Computed values

Compound & Space group & System & Method & Remark & e²qQ/h of ²⁷Al [MHz] & Asymmetry parameter of the electric-field-gradient (EFG) tensor & Voronoi atomic spin population ρ [electrons] & s-projected spin magnetization within the atom's PAW sphere [electrons] & Local p-channel spin population (PAW-sphere projection) [electrons] & Atomic d spin population ρd (PAW sphere) [electrons] \\
\hline
α-Al2O3 & R-3c & Si on Al's site, charge 0, spin 1/2, about C3 symmetry, nucleus: Al with 6 O at 1.84 to 1.98 Å, 3.37 Å from the atom with the most spin, mean of 3 alike & DFT-HSE06 & this charge is never the stable one & 2.64 & 0.19 & 0.004 & 0.001 & 0.001 & 0.001 \\